First-principles data

Zr$_{6}$Nb$_{3}$C$_{2}$N$_{7}$ in R$\bar{3}$m / r2SCAN / average volume per atom 11.7 Å³/atom
delafossite silver aluminum oxide in R$\bar{3}$m / r2SCAN / shear modulus 63 GPa / Young's modulus 169 GPa
SrFe$_{4}$Si$_{2}$P$_{2}$ in I4/mmm / r2SCAN / average volume per atom 13.8 Å³/atom
Rh7IrAl8 in P4/mmm, (114) surface / r2SCAN / workfunction 4.94 eV
NiIr$_{5}$ in Pmmn / r2SCAN / theoretical bandgap 0.00 eV
CuTa2Se4 in F-43m / r²SCAN+rVV10 / density 8.42 g/cc / cohesion energy 5.19 eV atom⁻¹ / DOS at the Fermi level 0.223 per eV per atom
Ti$_{3}$AlP$_{4}$ in P$\bar{6}$m2 / r²SCAN+rVV10 / heat of formation -1.11 eV atom⁻¹
chromium(III) telluride in P6$_{3}$/mmc / r²SCAN+rVV10 / heat of formation -0.42 eV atom⁻¹